DFT results

Crystal, Symmetry, System, Method, Remark, Result
CoB, #62, -1% uniaxial strain along [100], PBEsol, doubtful, N(E) within ~0.2 eV of EF 0.148 states/eV per atom
Fe3NiP4, Pm, +1.5% uniaxial strain along [100], PET-OMAD-S (machine-learned potential), -, volume per atom 11.2 A^3/atom